## α-quartz SiO2 (space group P3221), C on O's site next to C on Si's site, charge +1, spin 1/2, about C1 symmetry, nucleus: Si with 4 O at 1.59 to 1.70 Å, 4.01 Å from the atom with the most spin
PBEsol on HSE06 geometries results
remark: the isotropic part lacks core polarization
²⁹Si isotropic hyperfine coupling constant: -6.16 MHz
anisotropic ²⁹Si hyperfine constant b (A∥ = a + 2b): -0.86 MHz

## diamond cubic silicon, pair made of substitutional Sb and substitutional Zn, charge 0, spin 1/2, about Cs symmetry, nucleus: Si with 3 Si at 2.33 to 2.36 Å and 1 Zn at 2.40 Å, with the most spin, mean of 2 alike
PBEsol on HSE06 geometries results
remark: probably depends on the cell's size; the isotropic part lacks core polarization
²⁹Si isotropic hyperfine coupling constant: -37.7 MHz
anisotropic ²⁹Si hyperfine constant b (A∥ = a + 2b): -14.0 MHz

## Si2N2O (space group Cmc21), F on O's site next to a vacancy of Si, charge -2, spin 1/2, about C1 symmetry, nucleus: Si with 3 N at 1.63 to 1.79 Å and 1 O at 1.66 Å, 4.46 Å from the atom with the most spin
DD-PBE0 on HSE06 geometries results
remark: the isotropic part lacks core polarization
²⁹Si isotropic hyperfine coupling constant: -6.88 MHz
anisotropic ²⁹Si hyperfine constant b (A∥ = a + 2b): -0.98 MHz

## beta-silicon nitride, pair made of a Si-on-N antisite defect and H in an interstitial position, charge +1, spin 1/2, on the N site with 3 Si at a mean 1.74 Å, about Cs symmetry, nucleus: Si with 4 N at 1.68 to 1.97 Å and 1 Si at 2.36 Å, 2.36 Å from the atom with the most spin
PBEsol on HSE06 geometries results
remark: this charge is never the stable one; the isotropic part lacks core polarization
²⁹Si isotropic hyperfine coupling constant: -5.66 MHz
anisotropic ²⁹Si hyperfine constant b (A∥ = a + 2b): -12.8 MHz

## 4H-silicon carbide (space group P6_3mc), F-on-C substitution, 4H polytype, charge 0, spin 1/2, on the quasi-cubic site of C, about Cs symmetry, nucleus: Si with 3 C at 1.83 to 1.85 Å, with the most spin
r2SCAN on HSE06 geometries results
remark: the isotropic part lacks core polarization
²⁹Si isotropic hyperfine coupling constant: -143 MHz
anisotropic ²⁹Si hyperfine constant b (A∥ = a + 2b): -53.0 MHz